Computed values

Within DFT (PBE), Pb2ZrTiO6 (lead zirconium titanium oxide) (space group #123) is found to have a hole effective mass (harmonic mean over directions) of 0.439 m₀.
Within MACE-MPA-0 (machine-learned potential), TiFe3N (titanium iron nitride) (space group #221) is found to have an atomic volume of 10.7 A^3/atom.